First-principles data

An O atom (bonded to 1 In, 1 Ga and 2 Zn; 3.67 Å from the defect) at interstitial H (charge +1; as a hydroxyl; nearest metals Zn at 2.4 Å, Zn at 2.5 Å, In at 2.8 Å, Ga at 3.0 Å and In at 3.1 Å) in a-InGaZnO (In:Ga:Zn = 2:1:2) was studied in HSE06 on r2SCAN geometries (remark: such values missed their lab check; a learned potential made the glass), where its quadrupole coupling C_Q of ¹⁷O equals 2.39 MHz. An O atom (bonded to 1 Ga and 2 Zn at 1.79 to 1.97 Å) in melt-quenched amorphous InGaZnO4 (quench rate 3 K/ps) (melt-quench model no. 4, without defects) was studied in r2SCAN with semicore states (remark: such values missed their lab check; a learned potential made the glass), where its quadrupole coupling C_Q of ¹⁷O equals 5.31 MHz. Within HSE06 on r2SCAN geometries, an O atom (bonded to 2 In, 1 Ga and 1 Zn; 3.64 Å from the defect) at an O vacancy (charge +2; the missing O was bonded to 2 In, 1 Ga and 1 Zn; nearest metals Zn at 2.1 Å, In at 2.5 Å, In at 2.5 Å, Ga at 2.7 Å and In at 3.5 Å) in amorphous In-Ga-Zn oxide (In:Ga:Zn = 3:1:1) (remark: such values missed their lab check; a learned potential made the glass; includes a lasting rearrangement of the glass) is found to have a quadrupole coupling C_Q of ¹⁷O of -3.26 MHz. An O atom (bonded to 3 Ga and 1 Zn; 3.08 Å from the defect) at an O vacancy holding one H (charge +1; as H on metal; the missing O was bonded to 1 Ga and 3 Zn; nearest metals Ga at 1.7 Å, Zn at 2.1 Å, Zn at 2.1 Å, Zn at 2.3 Å and Ga at 3.0 Å) in a-InGaZnO (In:Ga:Zn = 1:3:2) was studied in r²SCAN (remark: such values missed their lab check; a learned potential made the glass), where its quadrupole coupling C_Q of ¹⁷O equals -2.99 MHz and its field-gradient asymmetry η equals 0.46. Within LAK on r2SCAN geometries, an O atom (bonded to 2 In, 1 Ga and 1 Zn; 3.58 Å from the defect) at an O vacancy holding one H (charge +1; as H on metal; the missing O was bonded to 2 In, 1 Ga and 1 Zn; nearest metals In at 2.1 Å, Zn at 2.2 Å, In at 2.2 Å, Ga at 2.4 Å and In at 3.6 Å) in a-InGaZnO (In:Ga:Zn = 10:1:1) (remark: such values missed their lab check; a learned potential made the glass) is found to have a quadrupole coupling C_Q of ¹⁷O of 2.77 MHz. Within r2SCAN with semicore states, an O atom (bonded to 2 Ga and 1 Zn at 1.84 to 2.12 Å) in amorphous Ga-Zn mixed oxide with a molar Ga-to-Zn ratio of 1:1 (melt-quench model no. 2, without defects) (remark: such values missed their lab check; a learned potential made the glass) is found to have a quadrupole coupling C_Q of ¹⁷O of 5.80 MHz. An O atom (bonded to 2 In, 1 Ga and 1 Zn; 3.47 Å from the defect) at interstitial H (charge +1; as a hydroxyl; nearest metals Ga at 2.6 Å, In at 2.6 Å, Ga at 2.7 Å, In at 2.8 Å and In at 3.0 Å) in a-InGaZnO (In:Ga:Zn = 2:3:1) was studied in LAK on r2SCAN geometries (remark: such values missed their lab check; a learned potential made the glass), where its quadrupole coupling C_Q of ¹⁷O equals -2.65 MHz. An O atom (bonded to 2 Ga and 1 Zn; 2.74 Å from the defect) at an O vacancy (charge 0; the missing O was bonded to 1 Ga and 3 Zn; nearest metals Ga at 1.6 Å, Zn at 1.6 Å, Zn at 1.9 Å, Zn at 2.5 Å and Zn at 3.3 Å) in amorphous In-Ga-Zn oxide (In:Ga:Zn = 1:3:6) was studied in LAK on r2SCAN geometries (remark: such values missed their lab check; a learned potential made the glass; the sign means little, as η is near 1), where its quadrupole coupling C_Q of ¹⁷O equals 4.34 MHz. An O atom (bonded to 4 Ga; 3.01 Å from the defect) at interstitial H (charge -1; as H on metal; nearest metals Ga at 1.5 Å, Ga at 2.7 Å, Ga at 2.9 Å, Ga at 3.1 Å and Ga at 3.4 Å) in amorphous Ga2O3 (a-Ga2O3) was studied in r²SCAN (remark: such values missed their lab check; a learned potential made the glass; usually not the lowest form at this charge), where its quadrupole coupling C_Q of ¹⁷O equals -1.93 MHz and its field-gradient asymmetry η equals 0.25. Within HSE06 on r2SCAN geometries, an O atom (bonded to 2 In and 2 Zn; 2.82 Å from the defect) at an O vacancy holding one H (charge +1; as H on metal; the missing O was bonded to 3 In; nearest metals In at 2.1 Å, In at 2.3 Å, In at 2.6 Å, In at 2.9 Å and In at 3.3 Å) in a-InGaZnO (In:Ga:Zn = 5:1:6) (remark: such values missed their lab check; a learned potential made the glass) is found to have a quadrupole coupling C_Q of ¹⁷O of -1.98 MHz. An O atom (bonded to 3 Ga; 2.48 Å from the defect) at interstitial H (charge -1; as H on metal; nearest metals Ga at 1.5 Å, Ga at 2.7 Å, In at 2.8 Å, Ga at 3.0 Å and Ga at 3.0 Å) in a-InGaZnO (In:Ga:Zn = 1:2:1) was studied in r²SCAN (remark: such values missed their lab check; a learned potential made the glass; usually not the lowest form at this charge; includes a lasting rearrangement of the glass), where its quadrupole coupling C_Q of ¹⁷O equals 6.57 MHz and its field-gradient asymmetry η equals 0.30. An O atom (bonded to 2 In and 2 Zn; 2.85 Å from the defect) at interstitial H (charge -1; as H on metal; nearest metals Zn at 1.7 Å, In at 1.9 Å, In at 2.8 Å, Zn at 3.0 Å and Zn at 3.2 Å) in a-InGaZnO (In:Ga:Zn = 3:1:2) was studied in LAK on r2SCAN geometries (remark: such values missed their lab check; a learned potential made the glass; usually not the lowest form at this charge; includes a lasting rearrangement of the glass), where its quadrupole coupling C_Q of ¹⁷O equals 4.09 MHz. Within r2SCAN with semicore states, an O atom (bonded to 2 In and 1 Ga at 1.89 to 2.12 Å) in a-InGaZnO (In:Ga:Zn = 2:2:1) (melt-quench model no. 5, without defects) (remark: such values missed their lab check; a learned potential made the glass) is found to have a quadrupole coupling C_Q of ¹⁷O of 4.80 MHz. An O atom (bonded to 3 Ga; 3.01 Å from the defect) at an O vacancy holding one H (charge +1; as H on metal; the missing O was bonded to 3 Ga; nearest metals Ga at 1.8 Å, Ga at 2.0 Å, Ga at 2.3 Å, Zn at 3.2 Å and Ga at 3.3 Å) in amorphous Ga-Zn mixed oxide with a molar Ga-to-Zn ratio of 2:1 was studied in HSE06 on r2SCAN geometries (remark: such values missed their lab check; a learned potential made the glass), where its quadrupole coupling C_Q of ¹⁷O equals 6.63 MHz. An O atom (bonded to 1 In and 3 Zn; 3.94 Å from the defect) at interstitial H (charge +1; as a hydroxyl; nearest metals Zn at 2.3 Å, Zn at 2.4 Å, Zn at 2.4 Å, Zn at 2.6 Å and Zn at 2.6 Å) in amorphous In-Zn mixed oxide with a molar In-to-Zn ratio of 1:3 was studied in HSE06 on r2SCAN geometries (remark: such values missed their lab check; a learned potential made the glass), where its quadrupole coupling C_Q of ¹⁷O equals -2.87 MHz. An O atom (bonded to 3 In at 2.03 to 2.13 Å) in amorphous In-Zn mixed oxide with a molar In-to-Zn ratio of 2:1 (melt-quench model no. 1, without defects) was studied in LAK on r2SCAN geometries (remark: such values missed their lab check; a learned potential made the glass), where its quadrupole coupling C_Q of ¹⁷O equals 3.40 MHz. Within LAK on r2SCAN geometries, an O atom (bonded to 1 In, 1 Ga and 1 Zn; 3.27 Å from the defect) at interstitial H (charge +1; as a hydroxyl; nearest metals Zn at 2.3 Å, Ga at 2.4 Å, Ga at 2.7 Å, Zn at 2.8 Å and Zn at 3.2 Å) in a-InGaZnO (In:Ga:Zn = 1:1:4) (remark: such values missed their lab check; a learned potential made the glass; includes a lasting rearrangement of the glass) is found to have a quadrupole coupling C_Q of ¹⁷O of 5.22 MHz. An O atom (bonded to 2 In and 2 Zn; 2.67 Å from the defect) at an O vacancy holding one H (charge -1; as H on metal; the missing O was bonded to 2 In and 2 Zn; nearest metals In at 2.1 Å, Zn at 2.2 Å, Zn at 2.3 Å, In at 2.4 Å and In at 2.8 Å) in amorphous In-Ga-Zn oxide (In:Ga:Zn = 4:2:3) was studied in LAK on r2SCAN geometries (remark: such values missed their lab check; a learned potential made the glass; it may ionize in a larger cell; metals trap two of the electrons, and in HSE06 such forms are almost never as stable as charge +1), where its quadrupole coupling C_Q of ¹⁷O equals 2.68 MHz. Within r2SCAN with semicore states, an O atom (bonded to 1 Ga and 2 Zn at 1.84 to 1.89 Å) in a-InGaZnO (In:Ga:Zn = 2:1:1) (melt-quench model no. 6, without defects) (remark: such values missed their lab check; a learned potential made the glass) is found to have a quadrupole coupling C_Q of ¹⁷O of 5.62 MHz. An O atom (bonded to 4 In at 2.12 to 2.26 Å) in amorphous In2O3 (a-In2O3) (melt-quench model no. 1, without defects) was studied in LAK on r2SCAN geometries (remark: such values missed their lab check; a learned potential made the glass), where its quadrupole coupling C_Q of ¹⁷O equals 3.74 MHz. An O atom (bonded to 1 In and 3 Zn; 3.59 Å from the defect) at interstitial H (charge -1; as a hydroxyl; nearest metals Ga at 2.4 Å, Ga at 2.5 Å, In at 2.6 Å, Zn at 3.0 Å and In at 3.1 Å) in a-InGaZnO (In:Ga:Zn = 5:1:3) was studied in r²SCAN (remark: such values missed their lab check; a learned potential made the glass; it may ionize in a larger cell; metals trap two of the electrons, and in HSE06 such forms are almost never as stable as charge +1; includes a lasting rearrangement of the glass), where its quadrupole coupling C_Q of ¹⁷O equals 2.36 MHz and its field-gradient asymmetry η equals 0.11. Within LAK on r2SCAN geometries, an O atom (bonded to 1 In and 3 Zn; 2.95 Å from the defect) at an O vacancy holding two H (charge +2; as one H on metal and a hydroxyl; the missing O was bonded to 1 In and 3 Zn; nearest metals Zn at 1.9 Å, Zn at 2.2 Å, In at 2.3 Å, Zn at 2.8 Å and Zn at 3.1 Å) in amorphous In-Zn mixed oxide with a molar In-to-Zn ratio of 1:5 (remark: such values missed their lab check; a learned potential made the glass) is found to have a quadrupole coupling C_Q of ¹⁷O of -3.51 MHz. Within LAK on r2SCAN geometries, an O atom (bonded to 2 In and 2 Zn; 3.53 Å from the defect) at an O vacancy (charge 0; the missing O was bonded to 1 In and 3 Zn; nearest metals In at 1.5 Å, Zn at 1.7 Å, Zn at 2.4 Å, Zn at 2.4 Å and In at 3.4 Å) in amorphous In-Zn oxide (In:Zn = 1:1) (remark: such values missed their lab check; a learned potential made the glass) is found to have a quadrupole coupling C_Q of ¹⁷O of 2.26 MHz. Within r²SCAN, an O atom (bonded to 2 In and 1 Ga; 2.40 Å from the defect) at an O vacancy holding two H (charge +2; as one H on metal and a hydroxyl; the missing O was bonded to 2 In, 1 Ga and 1 Zn; nearest metals In at 1.6 Å, Ga at 2.4 Å, In at 2.5 Å, Zn at 2.8 Å and In at 3.7 Å) in a-InGaZnO (In:Ga:Zn = 4:1:1) (remark: such values missed their lab check; a learned potential made the glass) is found to have a quadrupole coupling C_Q of ¹⁷O of 6.09 MHz and a field-gradient asymmetry η of 0.29.